DFT results

Ga2MoTiZr2 (Immm) by r2SCAN => E_form -0.5 eV atom⁻¹
Pr2O2Te (I4/mmm) by HSE06 (remark: 4f levels left out) => theoretical direct band gap 2.99 eV
GaZnLi (P3m1) by PBEsol => E_form -0.1 eV atom⁻¹
TaMg2N3 (C2/c), temperature: 300 by Boltzmann equation in PET-MAD, on a structure that the potential relaxed and DFT didn't => fractional contribution of the wave-like channel to κ_ph at room temperature from the BTE using a machine-learning potential (MLP) 18 %, Γ_4ph/Γ_total of heat-carrying modes (300 K, BTE, ML potential) 10 %, phonon mean free path at 50% cumulative lattice thermal conductivity at room temperature (BTE, machine-learning potential) 3.7 nm
Cs2KBiCl6 (R-3) by r2SCAN => ε_∞ 2.80
SnAgSr (P63/mmc) by r2SCAN+rVV10 => current spin polarisation (positive for majority spin) -34 %, rms Fermi velocity 5.67 10⁵ m/s, minimum plasma frequency over all directions 3.86 eV, ρ_0λ 19.0 10⁻¹⁶ Ω m², minimum ρλ over the transport axes 18.0 10⁻¹⁶ Ω m², ρλ along the worst axis 21.5 10⁻¹⁶ Ω m²
Cd2AuPd (Fm-3m), wavelength: 633, thickness: 10 by PBEsol, from the optical spectrum => plasma frequency of the conduction electrons 8.35 eV
BiAl3Zn2Ba4K (P3m1) by r2SCAN => theoretical band gap 0.0 eV
BiZnCaSrAs (Cmc21) by HSE06 => theoretical direct band gap 0.54 eV, calculated density 5.53 g/cm3, energy relative to the most stable decomposition products 16 meV atom⁻¹
Pd5Sr (P6/mmm) by r2SCAN => bulk resistivity at room temperature 21 μΩ-cm
TaLiN2 (R-3m) by HSE06 => theoretical direct band gap 2.94 eV
PbCd2P2 (P-3m1) by r2SCAN => cell volume per atom 24 A^3/atom